{"formula": "Na2SiS3", "sg": "Cmc2_1", "xc": "HSE06", "computed minimum direct band gap [eV]": 4.29}
{"formula": "Tl12Si5O16", "sg": "I-43m", "xc": "r2SCAN", "computed minimum direct band gap [eV]": 1.84}
{"formula": "cadmium iodide (Cd7I12)", "sg": "P2/m", "xc": "HSE06", "computed minimum direct band gap [eV]": 2.59}
{"formula": "ordered Cs0.5K1.5SiAs2", "sg": "Pmma", "xc": "HSE06", "computed minimum direct band gap [eV]": 1.32, "computed band gap with SOC [eV]": 1.30}